Formula	Case	Functional	Remark	Et − Ev (-1/-2), In0.5Ga0.5As [eV]
V_O–2H complex near the Al2O3/As-terminated In0.5Ga0.5As(001) interface	1.0 Å inside the amorphous Al2O3 layer from interface 1, the top As-terminated (001) In0.5Ga0.5As face	TASK	one site in one model; a metastable level in HSE06; includes a wider rearrangement of the stack; the same calculation in HSE06 missed its lab check	0.18